compound; symmetry; case; theory; remark; mean electron mass [electron masses]; lab value
Cd₂K₂SrTe₄; C2/m, #12; -; mBJ; -; 0.50; -
Nb2MoO8; Cmm2; +3% biaxial strain in the (001) plane; MGGAC; doubtful; 2.50; -
Ca₆N₆OW₂; R3̄, #148; at 9 GPa; r2SCAN+rVV10; -; 1.35; -
AlBiHRb; R3m, #160; -; TASK; -; 0.12; -
C₄H₇I₂NS₂; Cc, #9; at 10 GPa; MS-PBEl; doubtful; 2.42; -
brownmillerite-type In₂O₅Sr₂; -; -1.6% biaxial strain in the (100) plane; DFT-PBEsol; -; 0.30; -
ZrCr2MnO8; Cm; -; DFT-r2SCAN; doubtful: the gap is so narrow that the bands may be inverted; 2.40; -
CsGeLi₂O₄Rb; P1̄, #2; -; DFT-PBEsol; -; 0.41; -
8H-silicon carbide; -; -2.4% biaxial strain in the (11-20) plane; TASK; -; 0.35; unstrained SiC (α, P63mc): electron mass 0.6 m_e (averaged effective mass)
ordered Sn₀.₂₅Si₀.₇₅S₂; C2, #5; -; DFT-r2SCAN; -; 0.60; -
C12H12N2Te2; P-1; +3% uniaxial strain along [001]; rVV10; -; 0.86; -
pyrite-type N₂Si; -; -; SCAN+rVV10; -; 0.64; -
C₆H₁₄N₄O₄Te₂; P1̄, #2; -; HSE06+D3(BJ); doubtful; 3.19; -
zinc-blende BeS; F-43m; +0.75% biaxial strain in the (111) plane; DFT-HSE06; -; 0.35; -
C₄H₈N₁₀O₈; P1̄, #2; -; rev-vdW-DF2; doubtful; 4.63; -
y-yttrium disilicate; -; -1% biaxial strain in the (001) plane; DFT-r2SCAN; -; 0.49; -
Se₂Sr₂Te; I4/mmm, #139; -; rMS-RPBEl; -; 0.31; -
B₂LuO₆Sc; R3̄, #148; -; DFT-r2SCAN; -; 1.87; -
BaTiO3; Amm2; -; DFT-PBEsol; -; 0.68; BaTiO3 (P4mm): electron mass 6.5 m_e
ordered Cd₀.₅Hg₀.₅S; Pna2₁, #33; -0.75% biaxial strain in the (001) plane; mTASK; -; 0.16; -
Ca₂HgO₃; P3̄m1, #164; -; DFT-PBEsol; -; 0.35; -
Ag4TeO4S; P213; -; DFT-PBEsol; -; 0.34; -
Ga₂SeSi; Aem2, #39; -; MS2; doubtful; 0.11; -
HfMo₂O₈ (hafnium molybdate); P3̄m1, #164; -; SCAN; -; 0.86; -
CClN; Pmmn, #59; at 4.5 GPa; rVV10; -; 0.73; -
Cs₂F₆GaK; Fm3̄m, #225; +3% uniaxial strain along [001], other dimensions held; DFT-HSE06; -; 0.47; -
O₆Pb₃Sc₂; I4/mmm, #139; -; DFT-r2SCAN; -; 0.44; -
PtS₆SnZr; P3m1, #156; -0.5% biaxial strain in the (0001) plane; MVS; -; 0.66; -
ordered Mg₀.₅Cd₀.₅Se; Amm2, #38; on the lattice of MgCdTe2; DFT-PBEsol; -; 0.17; -
rhombohedral Se; R-3; at 1.5 GPa; PBEsol+D3+SOC; -; 0.34; -
C₅H₁₂Cl₂N₄OZn; P1̄, #2; at 3 GPa; r2SCAN+D3(BJ); -; 2.51; -
pyrite platinum pernitride; -; -; N12; -; 0.64; -